Calculated properties

Compound, Space group, Case, Theory, Remark, Result
wet-etch step in which HF and H3O⁺ in water jointly break the Sn-O bond of the SnO2 cluster model Sn(OH)3-OSn(OH)3, -, "explicit solvation by 3 further H2O, 1 mol/L etchant with its constituents already together, a pathway other than the lowest identified, initiated by coordination of the new group to the metal", PBE0-D3(BJ)/SMD//B3LYP-D4, "this method missed its lab check; the metal has fewer neighbors than in many solids, so may react far more easily than its film; the metal may hold too few waters; ωB97M-V's barriers on metals are below measured ones; forms with a further bridge, which can be much lower, were left out", ΔG‡ at 25 °C (maximum rise in G from the reactants or any prior minimum) 41.4 kJ/mol
clean m-HfO2(001), -, "F atom (in BF2; bonded to B, and to Hf of the surface) of reacted BF3 (split into BF2 (on Hf and O) and F (on Hf)), surface coverage 0.95 nm⁻²", HSE06 ΔSCF on r2SCAN+rVV10 geometries, "not checked against measurements; the surface is metastable, as it has a lower form; other products may be lower", ΔBE(F 1s) vs. F bonded to B in BF3(g) -2.83 eV
bixbyite In2O3, -, "nickel interstitial (Ni_i), net charge: +2, number of unpaired electrons: 2", HSE06 hybrid DFT, -, Ni-O bond length (3 nearest O atoms) 2.09 angstrom; spring constant along the Ni–O axis for each of the 3 nearest O atoms 2.6 eV/Å²; Ni–O distance (4th to 6th nearest O atoms) 2.26 angstrom; k_stretch(Ni–O) for the 4th–6th nearest O -0.5 eV/Å²; nearest-neighbor Ni–In distance 2.58 angstrom; Ni–In stretching force constant for the nearest In atom 6.0 eV/Å²
the reaction IrCp(CO)2* → Ir(cyclo[CCHCHCHCH])(CO)2* + H* on Ir(211) precovered with 7.7 CO per nm², -, 1.82 nm² cell, rev-vdW-DF2, "this method missed its lab check on clean surfaces' barriers; an adsorbate's ring lies on the surface, and has nearly left its metal; an adsorbed state may be short-lived", transition-state energy relative to the adsorbed reactant 0.90 eV
Si, Fd-3m, "Lomer edge dislocation, Burgers vector 1/2⟨110⟩, line along ⟨110⟩, glide plane (001), core structure: 5/7 ring, dipole array with cores 19 Å apart", r2SCAN meta-GGA, not checked against measurements; the crystal between the cell's cores is strongly sheared; a wider core structure is lower, E_core + E_el per unit length of dislocation 1.163 eV/Å
gas-phase ligand-exchange reaction HfCl4 + BBr3 → HfBrCl3 + BBr2Cl, -, -, ωB97X-D3(BJ), -, "d(Hf-Cl) for the reacting bond of reactant 1 2.31 angstrom; MBO of the reacting Hf–Cl bond in reactant 1 1.17; Hirshfeld partial charge on the Hf atom of the first reactant 0.66 e; separation between the B and Br atoms of the second reactant's reacting bond 1.89 angstrom; B-Br Mayer BO (reacting bond, reactant 2) 1.38; Hirshfeld atomic charge q(B) in the second reactant 0.09 e"
AB-type thermal TiSi2 ALD with Ti(CH3)Cl3 (A) and Si3H8 (B) on Si-terminated C49-TiSi2(021) (lattice constants a < c < b), -, "doses: 10 Pa for 2 s then 100 Pa for 10 s, with 5 s purges", a mean-field microkinetic model on r2SCAN+rVV10//rev-vdW-DF2 (worse than guessing on published processes), "this model missed its lab check; the model has no sink for the precursor's carbon, so any that stays limits growth; no growth of TiSi2, with solid SiC favoured; that may be false, as this functional puts deposition too far uphill", net growth per cycle (GPC) of Si at 100 °C 0.00 atoms/nm²; net growth per cycle (GPC) of Ti at 100 °C 0.00 atoms/nm²
clean Ag(111), -, "ordered monolayer of the alkyne C6H10 (R-C≡CH → RCC* + ½ H2, R = butyl), surface density 3.97 molecules per nm², 2 in each cell", r2SCAN+rVV10 on rev-vdW-DF2 geometries, not checked against measurements, "average reaction energy per adsorbate (uncoated surface and gas as reference, negative = favourable) -0.53 eV; Φ_bare 4.53 eV"
amorphous InGaZnO_x (In/Ga/Zn molar ratio 1/4/1), -, "Zn atom (neighbours O at 1.94, 1.98, 2.01 and 2.10 Å; nearest metal Ga at 2.90 Å; 2.41 Å from the defect) at interstitial H (charge +1; as a hydroxyl; nearest metals Zn at 2.4 Å, In at 2.7 Å, In at 2.8 Å, Zn at 2.9 Å and Ga at 3.2 Å)", r2SCAN ΔSCF, "not checked against measurements; a learned potential made the glass; without the cell's charged background, about 0.2 eV higher per unit of positive charge", ΔE_B(Zn 2p) with respect to the pristine-film Zn average 0.58 eV
amorphous indium-zinc oxide (1:1 In:Zn), -, "Zn atom (bonded to 5 O; 2.66 Å from the defect) at an O vacancy (charge 0; the missing O was bonded to 2 In and 2 Zn; nearest metals In at 1.4 Å, Zn at 1.7 Å, In at 2.6 Å, Zn at 2.7 Å and Zn at 3.0 Å)", LAK on r2SCAN geometries, "such values missed their lab check; a learned potential made the glass; it may ionize in a larger cell; the sign means little, as η is near 1", ⁶⁷Zn quadrupolar coupling constant C_Q -15.5 MHz
gas-phase abstraction Rh(MeCp)(chd) + CH3 → Rh(cyclo[CH2CHCHCHCHCH])(MeCp) + CH4, -, "chd: 1,3-cyclohexadiene", transition-state theory with Eckart tunneling on r2SCAN-D4//ωB97X-D3(BJ), not checked against measurements, decadic logarithm of the reaction rate constant in cm³ per molecule per second at 100 °C in the high-pressure limit -14.6; decadic logarithm of the reaction rate constant in cm³ per molecule per second at 200 °C in the high-pressure limit -14.4; decadic logarithm of the reaction rate constant in cm³ per molecule per second at 300 °C in the high-pressure limit -14.1; decadic logarithm of the reaction rate constant in cm³ per molecule per second at 400 °C in the high-pressure limit -14.0
hexagonal La2O3, P-3m1, "bismuth on the lanthanum site (Bi_La), charge +1, spin 1/2, about C3v symmetry, nucleus: O with 5 La at 2.53 to 2.77 Å, 3.15 Å from the atom with the most spin, mean of 3 alike", HSE06 hybrid DFT, this charge is never the stable one, PAW-sphere p spin population of the atom 0.050 electrons
gaseous B(OMe)2, -, name: dimethoxoboron, binary-encounter-Bethe (BEB) theory on Hartree-Fock orbitals with an ωB97M-V threshold, this method missed its lab check, maximum total EI cross section 10.0 Å²
(CH3)2NNH2* → CH3N(CH2)NH2* + H* on ethylbenzene-precovered Ru(0001) (1.3 molecules/nm²), -, "1.59 nm² cell, PhEt: ethylbenzene", harmonic transition-state theory on r2SCAN+rVV10//rev-vdW-DF2, "the same calculation in rev-vdW-DF2 missed its lab check on clean surfaces' barriers; may be too fast, as any rise to the separated fragments isn't counted", log10 of the forward rate constant in s⁻¹ at 200 °C 6.5; log10 of the forward rate constant in s⁻¹ at 300 °C 7.6; log10 of the forward rate constant in s⁻¹ at 400 °C 8.4
the reaction Si2H6* → 2 SiH3* on Si-terminated NbSi2(10-12) precovered with 7.8 CH3O per nm², -, 1.53 nm² cell, harmonic transition-state theory on rev-vdW-DF2, "this method missed its lab check on clean surfaces' barriers; the surface itself rearranges; the layer rearranges into a higher form than its reference, and a lower one may exist; the barrier may be too low, as DFT didn't follow the whole path", "log10 of the reverse rate constant in s⁻¹ at 300 °C, per site at unit coverages -8.5"
wurtzite GaN, P63mc, "O on N's site next to Sn on Ga's site, in its lowest form at each charge", HSE06 hybrid DFT, not checked against measurements, "change in defect formation energy at -1.5% volumetric strain under hydrostatic deformation, charge state 0 184 meV; change in defect formation energy at +1.5% volumetric strain under hydrostatic deformation, charge state 0 -182 meV; formation enthalpy change of the defect in charge state 0 with -2% equibiaxial strain in the (001) plane 390 meV; formation enthalpy change of the defect in charge state 0 with +2% equibiaxial strain in the (001) plane -442 meV; ΔE_form (-1% strain, uniaxial stress ∥ [100], q = 0, most stable orientation) 25 meV; ΔE_form (+1% strain, uniaxial stress ∥ [100], q = 0, most stable orientation) -98 meV"
surface reaction CCCHCHO* + O* ⟶ CCCHCO* + OH* on the Rh(100) slab, -, -, harmonic transition-state theory on RPBE//rev-vdW-DF2, -, "log₁₀(k_1/s⁻¹), forward step, per site with θ = 1 for each adsorbed reactant, T = 200 °C -1.3; log₁₀(k_1/s⁻¹), forward step, per site with θ = 1 for each adsorbed reactant, T = 300 °C 1.2; log₁₀(k_1/s⁻¹), forward step, per site with θ = 1 for each adsorbed reactant, T = 400 °C 2.9; log10 of the reverse rate constant in s⁻¹ at 300 °C, per site at unit coverages -1.5"
H-covered Ge(001)-2×1, -, "reaction Ga(CH3)3(g) + H* → Ga(CH3)2* + CH4(g) (exchange with a surface group; the two bonds swap partners) at a surface Sn atom next to Ge, 2.56 nm² cell", transition-state theory on ωB97M-V//r2SCAN+rVV10 with a CCSD(T) cluster correction, not checked against measurements, "decadic logarithm of the rate per available site in 1/s, from the gas phase over the barrier, at 1 Torr and 300 °C -4.1; decadic logarithm of the rate per available site in 1/s, from the gas phase over the barrier, at 1 Torr and 400 °C -3.4; decadic logarithm of the rate per available site in 1/s, from the gas phase over the barrier, at 1 Torr and 500 °C -2.9; log₁₀ of the first-order rate constant for reaction from the adsorbed state, in s⁻¹, at 300 °C 3.5; log₁₀ of the first-order rate constant for reaction from the adsorbed state, in s⁻¹, at 400 °C 4.8; log₁₀ of the first-order rate constant for reaction from the adsorbed state, in s⁻¹, at 500 °C 5.8"
amorphous HfOF2, -, "reaction Hf* + 4 F* + SiH4(g) → Hf vacancy + HfHF3(g) + SiH3F(g) at a top Hf atom (originally bonded to 6 F), 1.39 nm² surface cell", HSE06-D3(BJ)//r2SCAN+rVV10, r2SCAN+rVV10 missed its lab check on which materials etch; one site of one small amorphous model, overall reaction energy per removed atom 3.50 eV
"bare, unpassivated (111) Cu2O", -, "Si atom (in Cl4Si2; bonded to 2 Cl and Si, and to O of the surface; one of 2 alike) of reacted Si2Cl6 (split into Cl4Si2 (on Cu and O) and 2 × Cl (on Cu)), surface coverage 0.81 nm⁻²", r2SCAN ΔSCF on r2SCAN+rVV10 geometries, "not checked against measurements; another termination may be more stable; the surface is metastable, as it has a lower form; other products may be lower; less sure, as electrons probably drifted into a level that the hole pulls down", Si 2p3/2 BE shift (reference: Si attached to Si and 3 Cl in Si2Cl6 vapor) -2.10 eV; core-hole screening contribution to the Si 2p3/2 binding energy shift with respect to Si bound to 3 Cl and another Si in gaseous Si2Cl6 -1.61 eV
shorted metal-ferroelectric-metal structure of Pca2_1 Hf0.5Zr0.5O2(001) with Ti-terminated TiN(111) as top and bottom electrodes, -, "8 cation planes thick, ordered alloy, rock-salt TiN strained to fit the film, abrupt single-domain model, polarization counted from cubic fluorite, polarized from bottom to top, with one added H atom between cation planes 5 and 6 from the bottom, one per 79 Å², neutral cell, planes counted from the interface that the polarization points away from", r2SCAN+rVV10, not checked against measurements; the film became distorted at an interface, defect-induced band shift in cation layer 7 with respect to the Fermi level 0.13 eV; defect-induced band shift in cation layer 8 with respect to the Fermi level 0.06 eV
the reaction Sc(Me-amd)(Cp)* → Sc(Me-amd)* + (Cp)* on Sc/Si-terminated ScSi(010) (axes c < a < b), -, "Me-amd: N,N'-dimethylacetamidinate", harmonic transition-state theory on optB88-vdW//rev-vdW-DF2, the same calculation in rev-vdW-DF2 missed its lab check on barriers, "log10 of the forward rate constant in s⁻¹ at 200 °C -3.9; log10 of the forward rate constant in s⁻¹ at 300 °C -0.9; log10 of the forward rate constant in s⁻¹ at 400 °C 1.2; log10 of the reverse rate constant in s⁻¹ at 300 °C, per site at unit coverages 9.2"
single Sn atom adsorbed on monolayer WS2, -, -, transition-state theory on r2SCAN+rVV10, this method missed its lab check on barriers; a lower route may have been missed, single-path hopping rate in the most favourable direction at 25 °C 800000 s⁻¹; single-path hopping rate in the most favourable direction at 100 °C 1.4e+07 s⁻¹; single-path hopping rate in the most favourable direction at 250 °C 3.8e+08 s⁻¹; single-path hopping rate in the most favourable direction at 400 °C 2.3e+09 s⁻¹
gas-phase silylation Co(Me-amd)2 + Si2H6 → Co(Me-amd)(SiH3) + SiH3N(C(CH3)(NCH3))(CH3), -, "Me-amd: N,N'-dimethylacetamidinate", transition-state theory with Eckart tunneling on PBE0-D3(BJ)//ωB97X-D3(BJ), not checked against measurements, decadic logarithm of the reaction rate constant in cm³ per molecule per second at 100 °C in the high-pressure limit -18.5; decadic logarithm of the reaction rate constant in cm³ per molecule per second at 200 °C in the high-pressure limit -17.9; decadic logarithm of the reaction rate constant in cm³ per molecule per second at 300 °C in the high-pressure limit -17.5; decadic logarithm of the reaction rate constant in cm³ per molecule per second at 400 °C in the high-pressure limit -17.2